At the r2SCAN level, Rb2OsF2Br4 (C2/m) shows a lattice constant a of 11.99 Å, a lattice constant b of 7.514 Å and a lattice constant c of 7.416 Å.